- ZnCdSn3O8 in Cm: r2SCAN+D3(BJ) total (electronic + ionic) dielectric constant 10.5
- Ba₂H₂O₂ClBr in P3m1: r²SCAN total (electronic + ionic) dielectric constant 6.8
- TaPO₅ in P4/nmm: GGA-PBEsol total (electronic + ionic) dielectric constant 12.7
- CdMg₂Se₂Te in Cmc2₁, uniaxial [100] strain of -1%: GGA-PBEsol total (electronic + ionic) dielectric constant 8.6